According to DFT-HSE06, Ca₂BiNbO₆ (C2/m) has a min. Ca–1NN distance of 2.329 Å and a d_max from Ca to its first coordination shell of 2.412 Å. At the DFT-HSE06 level, BaCaAl₄O₈ (Pm) shows a min. Ca–1NN distance of 2.461 Å and a d_max from Ca to its first coordination shell of 2.935 Å.